{"formula": "bare germanium (001) wafer surface, 2×1 reconstructed", "case": "reaction AsH3(g) → AsH2* + H* (dissociative adsorption) at neighbouring atoms of two dimers in one row (bare Ge and bare Ge), lateral cell area of 2.56 nm²", "xc": "transition-state theory on rev-vdW-DF2//r²SCAN+rVV10", "remark": "r2SCAN+rVV10 missed its lab check on barriers", "log10 of the number of barrier crossings per second per free site from the gas at 1 Torr, 300 °C": 3.4, "log10 of the number of barrier crossings per second per free site from the gas at 1 Torr, 400 °C": 3.2, "log10 of the number of barrier crossings per second per free site from the gas at 1 Torr, 500 °C": 3.1, "log10 k_ads→TS (k in s⁻¹) at 300 °C": 9.0, "log10 k_ads→TS (k in s⁻¹) at 400 °C": 9.5, "log10 k_ads→TS (k in s⁻¹) at 500 °C": 9.9}
{"formula": "an adlayer of CH3 on Al/Ir-terminated IrAl(110)", "case": "1.02 nm² cell", "xc": "rev-vdW-DF2", "eΦ at an adsorbate coverage of 6.8 per nm² [eV]": 4.67, "Bader net charge per adsorbed species (mean) at 6.8/nm² [e]": -0.21, "eΦ at an adsorbate coverage of 7.8 per nm² [eV]": 4.68, "Bader net charge per adsorbed species (mean) at 7.8/nm² [e]": -0.22, "eΦ at an adsorbate coverage of 8.8 per nm² [eV]": 4.48, "Bader net charge per adsorbed species (mean) at 8.8/nm² [e]": -0.25}